DFT results

Within PBEsol ΔSCF on r2SCAN+rVV10 geometries, a surface Zn atom (bonded to 4 O, and to Cl of the adsorbate; 1.2 Å below the adsorbate-free surface's top heavy atom; one of 2 alike) beside reacted Cl2 (split into Cl (on Zn) and Cl (on O and Zn)) on hydroxylated wurtzite ZnO(0001), with 5.6 bridging OH per nm² (coverage 0.92 per nm²) (remark: its lab check passed, but had no case like this; the slab has an unscreened polarization field; the slab's own field lowers the top's lines by roughly 0.2 eV against the substrate's; its calibration, in a metal, may not carry over; other products may be lower) is found to have a Zn 2p3/2 core-level binding energy (CLBE, from the surface's pre-adsorption vacuum level, aligned to one measured peak) of 1024.24 eV.